Calculated properties

Formula; Symmetry; Case; Method; Remark; ΔEf [eV]
Mg₄H₂O₅; P3̄m1; neutral V_O center (site 3 of 3), supercell size: 44 atoms, reference: pure elements; MACE-MPA-0+D3(BJ) (machine-learned potential); -; 7.8
NaLiTa₂O₄; P3̄m1; neutral Na_Li center, biaxially strained by -0.8% in the (0001) plane, supercell of 32 atoms, pure-element chemical potentials; DFT-r2SCAN; doubtful: it includes the strain energy of another functional's geometry; 0.7
zinc-blende gallium monophosphide; F4̄3m; neutral V_Ga center, 32-atom supercell, P-rich conditions; r²SCAN+D3(BJ); doubtful: it includes the strain energy of another functional's geometry; 3.9
Ga₂AsSb; P3m1; neutral Sb_As center, supercell size: 36 atoms, reference: pure elements; DFT-PBE; -; 0.3
ZrSi₂N₄; Pm; neutral Siᵢ center, supercell size: 28 atoms, reference: pure elements; DFT-PBE; doubtful; 0.3
AlBAs₂; R3m; neutral V_As center (next to 1 Al and 3 B), supercell size: 28 atoms, reference: pure elements; PET-OMat-S (machine-learned potential); -; 3.7
SnSb₂S₂Te₂; R3̄m; neutral V_Te center, supercell size: 28 atoms, reference: pure elements; DFT-r2SCAN; -; -0.3
Cu₂ScGaO₄; P3̄m1; neutral Gaᵢ center, supercell size: 32 atoms, reference: pure elements; DFT-r2SCAN; -; 2.6
Mg₂PCl; P3m1; neutral V_Mg center (4-fold site), supercell size: 36 atoms, reference: pure elements; DFT-PBE; -; 3.3
ZrTiN₂; R3̄m; neutral V_Zr center, supercell size: 28 atoms, reference: pure elements; DFT-PBEsol; -; 2.9
BaSrTiSnO₆; Pmm2; neutral Tiᵢ center, supercell size: 30 atoms, reference: pure elements; DFT (LDA); doubtful; 4.1
rock-salt InP; Fm-3m; neutral In-on-P antisite, 32-atom cell, In-rich; DFT-PBEsol; -; 0.2